compound, system, functional, remark, peak cross-section of the O K-edge absorption (1st of 3 peaks) [Mb], peak cross-section of the O K-edge absorption (2nd of 3 peaks) [Mb], peak cross-section of the O K-edge absorption (3rd of 3 peaks) [Mb]
"indium gallium oxide (amorphous, 1 In per 5 Ga)", "O atom (neighbours Ga at 1.83 Å (which has 4 O), Ga at 1.84 Å (5 O), Ga at 2.02 Å (5 O)), quenched structure 4, no defects, broadening of 1 eV, energy axis shifted so the ZnO peak matches experiment", r2SCAN with half a core hole, not checked against measurements; a learned potential made the glass, 0.92, 1.20, 0.51